Calculated properties

When the reaction MoO2Cl2* + SiCl3* → MoO2Cl* + SiCl4* on Si-terminated hexagonal MoSi2(10-11) is calculated with harmonic transition-state theory on RPBE//rev-vdW-DF2 (remark: the surface itself rearranges; close to its periodic image, so may depend on the cell's size; only an estimate, as no saddle converged; further bonds break past the saddle), the log10 k_fwd (s⁻¹ per site, unit coverages) at 200 °C is 0.8, the log10 k_fwd (s⁻¹ per site, unit coverages) at 300 °C is 2.8, the log10 k_fwd (s⁻¹ per site, unit coverages) at 400 °C is 4.3 and the log10 of the site-normalized backward rate constant in s⁻¹ at unit coverages, 300 °C is 1.0. When Cd_Hf in baddeleyite-type HfO2 (spin magnetic moments of 2 and 1 μB in charge states +2 and +1, respectively) is calculated with HISS + one-dimensional multiphonon theory with HSE06 coupling (remark: the same atoms are lower as another defect; the carrier changes its orbital on the way; the host also self-traps holes; from an extrapolated curve; such values missed their lab check badly, and real capture can be far faster), the hole trapping cross-section at room temperature, direct multiphonon mechanism, trap charge +1 before capture is 4.7e-18 cm². When an O vacancy in the near-interface region of a SiO2/Si3N4 heterostructure (distance to interface 2 = 4.1 Å, in a-SiO2, Si coordination number 2, EF − E_VBM(a-Si3N4) = 0, μ from the O2 molecule) is calculated with HSE06 (remark: one site in one model; not converged with the cell's size; not checked against measurements), the ΔEf, charge state +2 is 3.09 eV and the ΔEf, charge state -1 is 8.38 eV. When the reaction [C7H5O]* + Ru(tmm)(CO)3 → [C7H5O]Ru(tmm)(CO)2* + CO (Ru(tmm)(CO)3 = tricarbonyl(trimethylenemethane)ruthenium) at a full inhibitor layer of benzaldehyde (bound by benzaldehyde → C7H5O* + ½ H2; 2.5 per nm²) on bare Ru(0001) slab (1.57 nm² periodic slab model) is calculated with rev-vdW-DF2//r2SCAN+rVV10 (remark: not checked against measurements; an unconfirmed saddle), the ΔE‡ relative to the separated reactants is 1.16 eV and the activation barrier from the adsorbed state is 1.78 eV. When a Zn atom (neighbours O at 1.87, 1.91 and 1.93 Å; nearest metal Ga at 3.16 Å; 2.49 Å from the defect) at interstitial H (charge 0; as H on metal; nearest metals Zn at 1.7 Å, In at 2.2 Å, Zn at 2.5 Å, Ga at 2.8 Å and In at 3.1 Å) in InGaZnO4 in a low-density amorphous state at 5.24 g/cm³ is calculated with HSE06 on r2SCAN geometries (remark: a learned potential made the glass; the structure isn't a minimum in HSE06; the isotropic part lacks core polarization; this form is never the stable one in HSE06), the ⁶⁷Zn isotropic hf coupling is -8.5 MHz, the principal value of A(⁶⁷Zn) with the smallest magnitude is -7.9 MHz, the principal value of A(⁶⁷Zn) with the second-largest magnitude is -8.6 MHz and the largest-magnitude principal value of the ⁶⁷Zn hyperfine tensor is -8.9 MHz. We ran PBEsol on B randomly substituted for Si in NiSi [Pnma, No. 62] (24% of Si sites, equivalent to 12.0 per 100 total lattice sites) (remark: a cell changed shape, which a film might not allow) and found that its minimum interatomic distance r_min for B-B pairs is 2.19 angstrom, its shortest B–Si distance is 2.26 angstrom, its shortest B–Ni distance is 2.00 angstrom, its minimum interatomic distance r_min for Si-Si pairs is 2.45 angstrom, its shortest Si–Ni distance is 2.19 angstrom and its minimum interatomic distance r_min for Ni-Ni pairs is 2.40 angstrom. We ran r2SCAN on r2SCAN+rVV10 geometries on an N atom (in C4H13N2Si; bonded to 2 C and Si, and to Si of the surface) of reacted SiH(NMe2)3 (split into C4H13N2Si (on Si) and C2H6N (on Si)) on bare Si(100), with buckled dimers (p(2×2)) (coverage 0.85 per nm²) (remark: other products may be lower) and found that its Bader atomic charge q(N) in the electronic ground state is -1.59 e, its atoms-in-molecules (AIM) charge on N with the core vacancy present and its charge counted is -1.39 e and its Bader electrons gained by the adsorbate upon core-hole creation (overestimates the charge transfer) is 0.35. We ran r2SCAN+rVV10 on the reaction Si-C + HF → Si-F + H-C of one molecule with one Si-C bond in amorphous SiBCN with 8 at.% H (Si28B24N54C8H10 model) (attack on Si bonded to 3 N and 1 C, cleaving one 1.9 Å bond to C that carries 2 B and 2 Si, at 91°, 109° and 118° to that bond, site chosen for low TS energy) (remark: the glass is a bond-switching model; this glass's gap and easiest reactions may be those of defects; the molecule splits at another bond first; the attacked bond doesn't fully break) and found that its zero-point energy correction to the reaction energy (relative to the free gas and the empty glass) is 0.07 eV. When the band of the Si-O stretch of OH bonded to Si (mixed with the motion of the slab's own bonds; one mode per cell) at the reacting site before the step O-SiH2I* + H2O → O-SiH2(OH)* + HI (earlier: SiH2I2 binds at O-H and loses I as HI) on α-cristobalite SiO2(101) with 4.9 single silanols per nm² (1.6 nm² cell) is calculated with rev-vdW-DF2 (remark: not checked against measurements), the infrared intensity per cell for polarization perpendicular to the surface is 30 km/mol. When gallium substituting for indium together with added hydrogen near the amorphous HfO2/amorphous In2O3 interface (a-In2O3 side of interface 1, d = 3.1 Å) is calculated with r2SCAN (remark: one site in one model; not checked against measurements), the binding energy of H relative to a free H atom (positive if bound), charge state +2 before and after binding is 3.85 eV, the binding energy of H relative to a free H atom (positive if bound), charge state +1 before and after binding is 4.85 eV, the detachment energy of hydrogen as a free atom when the Fermi level lies at the valence band edge of amorphous In2O3 is 4.92 eV, the dissociation energy for release of a free H atom, EF at midgap of a-In2O3 is 4.36 eV and the binding energy Eb referenced to an isolated H atom, positive for a bound state, for the Fermi level at the conduction band minimum of amorphous In2O3 is 4.16 eV. We ran r2SCAN+rVV10 on the ligand transfer F* + SiCl4 → Cl* + SiFCl3, which hands Cl to a top Zn atom (originally bonded to 5 F) on ZnF2(110) (1.65 nm² cell) and found that its new Cl–Zn bond length in the product is 2.54 angstrom. We ran optB88-vdW//rev-vdW-DF2 on the reaction AlH(CH3)2I* → Al(CH3)2I* + H* on Al-terminated Al3Ti(110) (remark: this method puts whole depositions too far uphill; a bond is so stretched that an adsorbate may be little more than its pieces; an adsorbate has partly split) and found that its energy of reaction with all species adsorbed separately is 0.13 eV.